Computed values

formula & space group & functional & result \\
\hline
Al$_2$AgCu & #63 & r2SCAN & mean net atomic charge of Cu from Bader analysis -1.44 e; mean net atomic charge of Ag from Bader analysis -0.61 e; mean net atomic charge of Al from Bader analysis 1.02 e \\
Au$_2$CsF$_7$ & #15 & r2SCAN & mean net atomic charge of Cs from Bader analysis 0.96 e; mean net atomic charge of Au from Bader analysis 1.55 e; mean net atomic charge of F from Bader analysis -0.58 e \\
In$_6$Tb$_{11}$Ge$_4$ & #139 & r2SCAN & mean net atomic charge of Tb from Bader analysis 1.41 e; mean net atomic charge of In from Bader analysis -1.24 e; mean net atomic charge of Ge from Bader analysis -2.01 e \\
Y$_6$Ca$_{13}$F$_{43}$ & #146 & r2SCAN & mean net atomic charge of Ca from Bader analysis 1.71 e; mean net atomic charge of Y from Bader analysis 2.32 e; mean net atomic charge of F from Bader analysis -0.84 e \\
DyRh3B & Pm-3m & r2SCAN & mean net atomic charge of Dy from Bader analysis 1.65 e; mean net atomic charge of Rh from Bader analysis -0.53 e; mean net atomic charge of B from Bader analysis -0.06 e \\
GaV$_2$C & #160 & r2SCAN & mean net atomic charge of V from Bader analysis 1.18 e; mean net atomic charge of Ga from Bader analysis -0.59 e; mean net atomic charge of C from Bader analysis -1.77 e \\
In$_2$La & #191 & r2SCAN & mean net atomic charge of La from Bader analysis 1.26 e; mean net atomic charge of In from Bader analysis -0.63 e \\
Cs2PbCuCl5 & Cmc21 & r²SCAN+rVV10 & mean net atomic charge of Cs from Bader analysis 0.86 e; mean net atomic charge of Pb from Bader analysis 1.29 e; mean net atomic charge of Cu from Bader analysis 0.60 e; mean net atomic charge of Cl from Bader analysis -0.72 e \\
Ir$_3$La$_8$ & #148 & r2SCAN & mean net atomic charge of La from Bader analysis 0.90 e; mean net atomic charge of Ir from Bader analysis -2.41 e \\
RhFr$_3$F$_7$ & #127 & r2SCAN & mean net atomic charge of Fr from Bader analysis 0.95 e; mean net atomic charge of Rh from Bader analysis 2.00 e; mean net atomic charge of F from Bader analysis -0.69 e \\
Ru$_5$MgSc$_4$ & #123 & r2SCAN & mean net atomic charge of Sc from Bader analysis 1.48 e; mean net atomic charge of Mg from Bader analysis 1.57 e; mean net atomic charge of Ru from Bader analysis -1.49 e \\
CrAgF$_4$ & #53 & r²SCAN+U & mean net atomic charge of Ag from Bader analysis 0.82 e; mean net atomic charge of Cr from Bader analysis 2.08 e; mean net atomic charge of F from Bader analysis -0.72 e \\
CaRh3 & C2/m & r2SCAN & mean net atomic charge of Ca from Bader analysis 1.37 e; mean net atomic charge of Rh from Bader analysis -0.46 e \\
Co$_2$TeO$_3$F$_2$ & #62 & r²SCAN+U & mean net atomic charge of Co from Bader analysis 1.50 e; mean net atomic charge of Te from Bader analysis 2.38 e; mean net atomic charge of O from Bader analysis -1.25 e; mean net atomic charge of F from Bader analysis -0.81 e \\
Sn$_6$Fe$_6$Lu & #191 & r2SCAN & mean net atomic charge of Lu from Bader analysis 1.50 e; mean net atomic charge of Fe from Bader analysis 0.01 e; mean net atomic charge of Sn from Bader analysis -0.26 e \\
Rh$_3$FeTi$_4$ & #123 & r2SCAN & mean net atomic charge of Ti from Bader analysis 1.38 e; mean net atomic charge of Fe from Bader analysis -1.21 e; mean net atomic charge of Rh from Bader analysis -1.44 e \\
MoCsF$_5$ & #15 & r²SCAN+U & mean net atomic charge of Cs from Bader analysis 0.95 e; mean net atomic charge of Mo from Bader analysis 2.63 e; mean net atomic charge of F from Bader analysis -0.72 e \\
TaAlPtO$_6$ & #102 & r2SCAN & mean net atomic charge of Pt from Bader analysis 1.70 e; mean net atomic charge of Al from Bader analysis 2.60 e; mean net atomic charge of Ta from Bader analysis 3.06 e; mean net atomic charge of O from Bader analysis -1.23 e \\
PuMgCsTe$_3$ & #63 & r²SCAN+rVV10 & mean net atomic charge of Cs from Bader analysis 0.79 e; mean net atomic charge of Mg from Bader analysis 1.59 e; mean net atomic charge of Pu from Bader analysis 1.60 e; mean net atomic charge of Te from Bader analysis -1.33 e \\
TaNbW & Cmcm & r2SCAN & mean net atomic charge of Ta from Bader analysis 0.29 e; mean net atomic charge of Nb from Bader analysis 0.49 e; mean net atomic charge of W from Bader analysis -0.78 e \\
ordered Ta$_{0.5}$Nb$_{1.5}$GaC & #156 & r2SCAN & mean net atomic charge of Ta from Bader analysis 1.36 e; mean net atomic charge of Nb from Bader analysis 1.27 e; mean net atomic charge of Ga from Bader analysis -0.68 e; mean net atomic charge of C from Bader analysis -1.90 e \\
NiMgP & #189 & r2SCAN & mean net atomic charge of Mg from Bader analysis 1.66 e; mean net atomic charge of Ni from Bader analysis -0.14 e; mean net atomic charge of P from Bader analysis -1.52 e \\
Ag$_2$BaSbAs & #129 & r²SCAN+rVV10 & mean net atomic charge of Ba from Bader analysis 1.32 e; mean net atomic charge of Ag from Bader analysis -0.14 e; mean net atomic charge of Sb from Bader analysis -0.54 e; mean net atomic charge of As from Bader analysis -0.50 e \\
Hf2CoRu5B2 & P4/mbm & r2SCAN & mean net atomic charge of Hf from Bader analysis 1.74 e; mean net atomic charge of Co from Bader analysis 0.17 e; mean net atomic charge of Ru from Bader analysis -0.58 e; mean net atomic charge of B from Bader analysis -0.38 e \\